C₁₄H₈Ag₂N₈ in P1̄, no. 2
functional: r2SCAN+rVV10 shifted to the HSE06 gap
long-wavelength index of refraction: 1.91
electronic dielectric constant: 3.66
589 nm refractive index: 1.98
birefringence in the long-wavelength limit: 0.613
double refraction for 589 nm light: 0.689
Vd: 18

Cs₃HoY₂S₆ in C2/m, no. 12
functional: r2SCAN+rVV10 shifted to the HSE06 gap
long-wavelength index of refraction: 2.17
electronic dielectric constant: 4.70
589 nm refractive index: 2.26
birefringence in the long-wavelength limit: 0.049
double refraction for 589 nm light: 0.062
Vd: 16

Cs₂PuTa₃O₁₂ in R3̄m, no. 166
functional: r2SCAN shifted to the HSE06 gap
long-wavelength index of refraction: 2.17
electronic dielectric constant: 4.72
589 nm refractive index: 2.32
birefringence in the long-wavelength limit: 0.006
double refraction for 589 nm light: 0.032
direct absorption onset at α = 1 μm⁻¹: 2.62 eV

C₈N₂F₄ in P2₁2₁2₁, no. 19
functional: r2SCAN+rVV10 shifted to the HSE06 gap
long-wavelength index of refraction: 1.78
electronic dielectric constant: 3.17
589 nm refractive index: 1.85
birefringence in the long-wavelength limit: 0.178
double refraction for 589 nm light: 0.207
Vd: 15